Compound & Space group & System & Method & Remark & Result \\
\hline
orthorhombic Hf$_3$Cr$_2$In$_3$ & Immm & - & HSE03 & not the ground state & DOS within ~0.2 eV of E$_F$ 0.597 states/eV per atom; degree of spin polarisation around E$_F$ -10.57 %; largest local spin magnetic moment μ$_{spin}$ 3.673 μ_B \\
B20 PtAl & P213 & -2.4% uniaxial strain along [001] & HSE06 & - & DOS within ~0.2 eV of E$_F$ 0.148 states/eV per atom; total energy per atom referenced to zero strain 6.202 meV atom⁻¹; longitudinal stress in uniaxial tension (+) or compression (−) -6.074 GPa \\